Computed values

We ran DFT-PBEsol on Al [R3̄c] and found that its DOS within ~0.2 eV of EF is 0.414 states/eV per atom.

We ran DFT-r2SCAN on Ni₄GeSi₃ [Pm] (remark: doubtful: it includes the strain energy of another functional's geometry) and found that its E_f is -0.4 eV per atom.

When Hf₃TiN₄ [R3̄m] is calculated with LAK, the DOS within ~0.2 eV of EF is 0.300 states/eV per atom.

We ran SevenNet-0+D3(BJ) (machine-learned potential) on 1T-SnSe₂ [P3̄m1] (remark: without LO-TO splitting) and found that its top zone-centre optical mode is 196 1/cm.

When Pb₂NiWO₆ [Fm3̄m] is calculated with LAK, the computed VBM–CBM gap is 2.7 eV.

When Mo6PbSe4S4 [P-1] is calculated with DFT-PBE, the computed VBM–CBM gap is 0.0 eV.

We ran MACE-MPA-0 (machine-learned potential) on Y2Ti2O3S3 [P-4m2] (remark: without LO-TO splitting) and found that its top zone-centre optical mode is 524 1/cm.

We ran DFT-PBE on TaNb₂C₃ [P2/m] and found that its DOS within ~0.4 eV of EF is 0.347 states/eV per atom.

When HfGeSi₂O₈ [C2/m] is calculated with mBJ, the computed direct band gap is 4.929 eV.

We ran rSCAN on Nb₅P₆ [P6₃/mcm] and found that its DOS within ~0.4 eV of EF is 0.452 states/eV per atom.

We ran rev-vdW-DF2 on ZrMoTe4 [P-6m2] (+3% biaxial strain in the (0001) plane) and found that its (0001) out-of-plane strain is -1.688 %.

We ran DFT-PBE on hawleyite (CdS) and found that its ρ is 4.588 g/cc, its average nearest-neighbor distance ⟨dNN⟩ is 2.570 Å, its length of lattice vector a is 5.936 Å and its average distance from the S site to its 4 nearest neighbors is 2.570 Å. Experimentally, CdS (F-43m) has a density of 4.82 g/cm³ (cubic) and a = 5.832 Å (cubic, 300 K).

When In₂GaAl₃P₆ [P3m1] is calculated with DFT-PBE, the E_f is -0.4 eV per atom.

When Hf₂GeO₆ [P3̄m1] is calculated with DFT-PBEsol, the computed VBM–CBM gap is 2.2 eV.

When Mg₂Cd₃SeTe₄ [Cm] (uniaxial [010] strain of -1.5%) is calculated with DFT-PBE, the orientationally averaged effective hole mass (harmonic average) is 0.484 m₀, the strain energy Es is 1.014 meV atom⁻¹ and the σ (uniaxial, tension positive) is -0.595 GPa.

We ran DFT-PBE on WMoO₆ [P4/mmm] and found that its mean atomic volume is 14 Å3/atom.